## MgHf4N5 (I4/m, #87), +1.5% [001] uniaxial strain, lateral dimensions fixed
MS0 results
density of states within about 0.2 eV of the Fermi level: 0.204 states/eV per atom

## Hg3PI3 (Pm, #6)
PBEsol results
mean electron mass: 0.10 m_e